Calculated properties

We ran r2SCAN+rVV10 on MnP-type NiSi (under uniaxial strain of +1% in the [100] direction) and found that its DOS near EF (about ±0.2 eV) is 0.235 states/eV per atom, its strain-induced change in total energy is 0.760 meV/atom and its applied uniaxial stress (σ > 0 for tension) is 2.066 GPa. When CdPtW (P4/nmm, No. 129) (biaxially strained by -1.5% in the (001) plane) is calculated with SG4, the DOS near EF (about ±0.2 eV) is 0.413 states/eV per atom, the strain-induced change in total energy is 10.05 meV/atom and the mean in-plane stress σ∥ (positive = tensile) is -6.375 GPa. When AgAuIn₄ (P4/mmm, No. 123) is calculated with DFT-r2SCAN, the DOS near EF (about ±0.2 eV) is 0.341 states/eV per atom. When CuInPdY (F4̄3m, No. 216) (with the lattice vectors of YPtPdIn) is calculated with DFT-r2SCAN, the DOS near EF (about ±0.2 eV) is 0.553 states/eV per atom, the average Fermi velocity is 5.911 10⁵ m/s, the orientationally averaged unscreened plasma frequency is 5.336 eV and the directionally averaged resistivity–mean free path product is 11.26 10⁻¹⁶ Ω m².